Computed values

compound	symmetry	system	method	remark	result
cubic Sc$_{2}$O$_{3}$	-	B dopant on an O site	DFT-r2SCAN	-	unpaired-electron count n$_{unp}$ at a net charge of +5 0.0; unpaired-electron count n$_{unp}$ at a net charge of +3 0.0; unpaired-electron count n$_{unp}$ at a net charge of +2 1; unpaired-electron count n$_{unp}$ at a net charge of +1 0.0; unpaired-electron count n$_{unp}$ at a net charge of 0 1; unpaired-electron count n$_{unp}$ at a net charge of -1 0.0
corundum-type Ga$_{2}$O$_{3}$	-	Al dopant on a Ga site	DFT-r2SCAN	-	unpaired-electron count n$_{unp}$ at a net charge of +1 1; unpaired-electron count n$_{unp}$ at a net charge of 0 0.0
B3 AlP	-	O dopant on a P site	DFT-r2SCAN	-	unpaired-electron count n$_{unp}$ at a net charge of +1 0.0; unpaired-electron count n$_{unp}$ at a net charge of 0 1; unpaired-electron count n$_{unp}$ at a net charge of -1 0.0
HfO$_{2}$	No. 29	Au dopant on a Hf site	DFT-r2SCAN	the spin is unsure	unpaired-electron count n$_{unp}$ at a net charge of +1 0.0; unpaired-electron count n$_{unp}$ at a net charge of 0 1; unpaired-electron count n$_{unp}$ at a net charge of -1 0.0; unpaired-electron count n$_{unp}$ at a net charge of -2 1; unpaired-electron count n$_{unp}$ at a net charge of -3 0.0; on-site magnetic moment of Au in the 0 charge state, integrated over the PAW sphere 0.32 μB
ordered Hf$_{0.5}$Zr$_{0.5}$O$_{2}$	No. 2	In dopant on a Zr site, an ordered alloy	DFT-r2SCAN	-	unpaired-electron count n$_{unp}$ at a net charge of +1 0.0; unpaired-electron count n$_{unp}$ at a net charge of 0 1; unpaired-electron count n$_{unp}$ at a net charge of -1 0.0
hafnon (HfSiO$_{4}$)	-	Zn dopant on a Hf site	DFT-r2SCAN	-	unpaired-electron count n$_{unp}$ at a net charge of 0 0.0; unpaired-electron count n$_{unp}$ at a net charge of -1 1; unpaired-electron count n$_{unp}$ at a net charge of -2 0.0
4H-SiC	-	Al dopant on a Si site, on the 2b site with 4 C neighbours at a mean 1.89 Å	DFT-r2SCAN	-	unpaired-electron count n$_{unp}$ at a net charge of 0 1; unpaired-electron count n$_{unp}$ at a net charge of -1 0.0
ZrO2	Pca21	Li on Zr's site	DFT-r2SCAN	-	unpaired-electron count n$_{unp}$ at a net charge of +1 0.0; unpaired-electron count n$_{unp}$ at a net charge of 0 1; unpaired-electron count n$_{unp}$ at a net charge of -1 0.0; unpaired-electron count n$_{unp}$ at a net charge of -3 0.0; on-site magnetic moment of Li in the 0 charge state, integrated over the PAW sphere 0.00 μB
MgO	Fm-3m	interstitial Ni	DFT-r2SCAN	a lower state may be missing	unpaired-electron count n$_{unp}$ at a net charge of +3 3; unpaired-electron count n$_{unp}$ at a net charge of +2 2; unpaired-electron count n$_{unp}$ at a net charge of +1 1; unpaired-electron count n$_{unp}$ at a net charge of 0 0.0; on-site magnetic moment of Ni in the +3 charge state, integrated over the PAW sphere 1.66 μB; on-site magnetic moment of Ni in the +2 charge state, integrated over the PAW sphere 1.42 μB
2H-WS$_{2}$	-	B dopant on a S site	r2SCAN+rVV10	-	unpaired-electron count n$_{unp}$ at a net charge of 0 1; unpaired-electron count n$_{unp}$ at a net charge of -1 0.0; on-site magnetic moment of B in the 0 charge state, integrated over the PAW sphere 0.06 μB
2H-MoSe$_{2}$	-	P dopant on a Se site	r2SCAN+rVV10	-	unpaired-electron count n$_{unp}$ at a net charge of 0 1; unpaired-electron count n$_{unp}$ at a net charge of -1 0.0; on-site magnetic moment of P in the 0 charge state, integrated over the PAW sphere 0.10 μB
zinc-blende AlAs	-	interstitial Co atom	DFT-r2SCAN	a lower state may be missing	unpaired-electron count n$_{unp}$ at a net charge of +1 2; unpaired-electron count n$_{unp}$ at a net charge of -1 0.0; on-site magnetic moment of Co in the +1 charge state, integrated over the PAW sphere 1.81 μB
zinc-blende GaSb	F-43m	As on Ga's site	r2SCAN+rVV10	-	unpaired-electron count n$_{unp}$ at a net charge of +2 0.0; unpaired-electron count n$_{unp}$ at a net charge of +1 1; unpaired-electron count n$_{unp}$ at a net charge of 0 0.0; on-site magnetic moment of As in the +1 charge state, integrated over the PAW sphere 0.08 μB
alpha-AlF3	R-3c	interstitial Cl	DFT-r2SCAN	the spin is unsure; a lower state may be missing	unpaired-electron count n$_{unp}$ at a net charge of +2 1; unpaired-electron count n$_{unp}$ at a net charge of +1 0.0; unpaired-electron count n$_{unp}$ at a net charge of 0 1; on-site magnetic moment of Cl in the +2 charge state, integrated over the PAW sphere 0.55 μB; on-site magnetic moment of Cl in the 0 charge state, integrated over the PAW sphere 0.65 μB
3R-MoS$_{2}$	No. 160	Fe dopant on a Mo site	r2SCAN+rVV10	-	unpaired-electron count n$_{unp}$ at a net charge of +1 1; unpaired-electron count n$_{unp}$ at a net charge of -1 3; unpaired-electron count n$_{unp}$ at a net charge of -2 4; on-site magnetic moment of Fe in the +1 charge state, integrated over the PAW sphere 0.94 μB; on-site magnetic moment of Fe in the -1 charge state, integrated over the PAW sphere 1.94 μB; on-site magnetic moment of Fe in the -2 charge state, integrated over the PAW sphere 2.73 μB
α-SnO	No. 129	interstitial W atom	r2SCAN+rVV10	the spin is unsure; a lower state may be missing	unpaired-electron count n$_{unp}$ at a net charge of +1 1; unpaired-electron count n$_{unp}$ at a net charge of 0 0.0; on-site magnetic moment of W in the +1 charge state, integrated over the PAW sphere 0.70 μB
alpha-Si$_{3}$N$_{4}$	No. 159	La dopant on a Si site, on the 6c site with 4 N neighbours at a mean 1.74 Å	DFT-r2SCAN	the spin is unsure	unpaired-electron count n$_{unp}$ at a net charge of +2 1; unpaired-electron count n$_{unp}$ at a net charge of +1 0.0; unpaired-electron count n$_{unp}$ at a net charge of 0 1; unpaired-electron count n$_{unp}$ at a net charge of -1 0.0
tellurantimony (Sb$_{2}$Te$_{3}$)	-	interstitial W atom	r2SCAN+rVV10	the spin is unsure; a lower state may be missing	unpaired-electron count n$_{unp}$ at a net charge of +2 2; on-site magnetic moment of W in the +2 charge state, integrated over the PAW sphere 1.33 μB
sinoite (Si$_{2}$ON$_{2}$)	-	Y dopant on a Si site	DFT-r2SCAN	-	unpaired-electron count n$_{unp}$ at a net charge of +3 0.0; unpaired-electron count n$_{unp}$ at a net charge of 0 1; unpaired-electron count n$_{unp}$ at a net charge of -1 0.0
α-GeTe	-	Cr dopant on a Ge site	r2SCAN+rVV10	-	unpaired-electron count n$_{unp}$ at a net charge of +1 3; unpaired-electron count n$_{unp}$ at a net charge of 0 4; unpaired-electron count n$_{unp}$ at a net charge of -1 5; on-site magnetic moment of Cr in the +1 charge state, integrated over the PAW sphere 3.15 μB; on-site magnetic moment of Cr in the 0 charge state, integrated over the PAW sphere 3.48 μB; on-site magnetic moment of Cr in the -1 charge state, integrated over the PAW sphere 3.72 μB
ferroelectric LiNbO$_{3}$	-	interstitial Ru atom	DFT-r2SCAN	the spin is unsure; a lower state may be missing	unpaired-electron count n$_{unp}$ at a net charge of +6 2; unpaired-electron count n$_{unp}$ at a net charge of 0 0.0; on-site magnetic moment of Ru in the +6 charge state, integrated over the PAW sphere 1.36 μB
2H-WSe$_{2}$	-	interstitial Mg atom	r2SCAN+rVV10	a lower state may be missing	unpaired-electron count n$_{unp}$ at a net charge of +2 0.0; unpaired-electron count n$_{unp}$ at a net charge of +1 1; unpaired-electron count n$_{unp}$ at a net charge of 0 0.0; on-site magnetic moment of Mg in the +1 charge state, integrated over the PAW sphere 0.05 μB
wurtzite InN	-	interstitial Mo atom	DFT-r2SCAN	the spin is unsure; a lower state may be missing	unpaired-electron count n$_{unp}$ at a net charge of +5 1
h-BN	P63/mmc	Br on N's site	r2SCAN+rVV10	-	unpaired-electron count n$_{unp}$ at a net charge of +2 0.0; unpaired-electron count n$_{unp}$ at a net charge of +1 1; unpaired-electron count n$_{unp}$ at a net charge of 0 0.0; unpaired-electron count n$_{unp}$ at a net charge of -2 0.0; on-site magnetic moment of Br in the +1 charge state, integrated over the PAW sphere 0.12 μB